Calculated properties

We ran PBEsol on Ba4Sc4As3P (space group I4mm) and found that its formation energy from the elements is -0.97 eV/atom. When HfTi2NbN4 (space group P3m1, #156) is calculated with HSE06 (remark: doubtful: it includes the strain energy of another functional's geometry), the formation energy from the elements is -1.58 eV/atom. We ran LDA on NbW3CN3 (space group Pmm2, #25) and found that its formation energy from the elements is -0.75 eV/atom. When Zn4Hf4Bi3Sb (space group I4mm, #107) is calculated with BEEF-vdW (remark: doubtful: it includes the strain energy of another functional's geometry), the formation energy from the elements is -0.18 eV/atom.